First-principles data

trigonal Ba3CdGe2O8 [P-3m1] by r2SCAN shifted to the HSE06 gap => zero-frequency electronic refractive index 1.85, electronic dielectric constant 3.43, real part of the complex refractive index at 589 nm 1.88, long-wavelength refractive-index anisotropy 0.064, Δn(589 nm) 0.068, Abbe's number 42
triclinic C5H8N6OS2 [P-1] by r2SCAN+rVV10 shifted to the HSE06 gap => zero-frequency electronic refractive index 1.84, electronic dielectric constant 3.37, real part of the complex refractive index at 589 nm 1.92, long-wavelength refractive-index anisotropy 0.411, Δn(589 nm) 0.539, Abbe's number 10
Cu2TcI6 [R-3] by r2SCAN+rVV10 shifted to the HSE06 gap => zero-frequency electronic refractive index 2.96, electronic dielectric constant 8.75, real part of the complex refractive index at 589 nm 2.71, long-wavelength refractive-index anisotropy 0.420, Δn(589 nm) 0.475, optical absorption edge at 1 μm⁻¹ (direct transitions only) 1.25 eV
triclinic C28H28N2O8 [P-1] by r2SCAN+rVV10 shifted to the HSE06 gap => zero-frequency electronic refractive index 1.73, electronic dielectric constant 3.01, real part of the complex refractive index at 589 nm 1.79, long-wavelength refractive-index anisotropy 0.350, Δn(589 nm) 0.416, Abbe's number 18
monoclinic PbZnCo2F8 [P2/m] by r2SCAN+U shifted to the HSE06 gap => zero-frequency electronic refractive index 1.62, electronic dielectric constant 2.62, real part of the complex refractive index at 589 nm 1.64, long-wavelength refractive-index anisotropy 0.033, Δn(589 nm) 0.034, Abbe's number 46
K2ReF7 [C2/c] by r2SCAN shifted to the HSE06 gap => zero-frequency electronic refractive index 1.52, electronic dielectric constant 2.32, real part of the complex refractive index at 589 nm 1.54, long-wavelength refractive-index anisotropy 0.035, Δn(589 nm) 0.037, Abbe's number 59
orthorhombic hafnium dioxide [Pbca] by r2SCAN shifted to the HSE06 gap => zero-frequency electronic refractive index 2.07, electronic dielectric constant 4.28, real part of the complex refractive index at 589 nm 2.10, long-wavelength refractive-index anisotropy 0.060, Δn(589 nm) 0.065, Abbe's number 48; vs measured: HfO2 (phase not stated): refractive index = 2.122 (at 589 nm), electronic permittivity = 4 (refractive index squared)
Rb2TlVSe4 [I-42m] by r2SCAN+rVV10 shifted to the HSE06 gap => zero-frequency electronic refractive index 2.47, electronic dielectric constant 6.10, real part of the complex refractive index at 589 nm 2.89, long-wavelength refractive-index anisotropy 0.478, Δn(589 nm) 0.897, optical absorption edge at 1 μm⁻¹ (direct transitions only) 2.36 eV
C30H38S12 [P-1] by r2SCAN+rVV10 shifted to the HSE06 gap => zero-frequency electronic refractive index 1.93, electronic dielectric constant 3.73, real part of the complex refractive index at 589 nm 2.04, long-wavelength refractive-index anisotropy 0.429, Δn(589 nm) 0.548, optical absorption edge at 1 μm⁻¹ (direct transitions only) 2.52 eV
K2Cd(SeCN)4·2H2O [C2/c] by r2SCAN+rVV10 shifted to the HSE06 gap => zero-frequency electronic refractive index 1.87, electronic dielectric constant 3.48, real part of the complex refractive index at 589 nm 1.92, long-wavelength refractive-index anisotropy 0.152, Δn(589 nm) 0.170, Abbe's number 21
C7H8O [P21] by r2SCAN+rVV10 shifted to the HSE06 gap => zero-frequency electronic refractive index 1.72, electronic dielectric constant 2.96, real part of the complex refractive index at 589 nm 1.76, long-wavelength refractive-index anisotropy 0.134, Δn(589 nm) 0.146, Abbe's number 27
cubic GaMo4S8 [F-43m] by r2SCAN shifted to the HSE06 gap => zero-frequency electronic refractive index 3.34, electronic dielectric constant 11.2, real part of the complex refractive index at 589 nm 3.61, optical absorption edge at 1 μm⁻¹ (direct transitions only) 1.10 eV, calculated optical absorption onset relative to Eg 0.10 eV, optical absorption edge at 10 μm⁻¹ (direct transitions only) 1.35 eV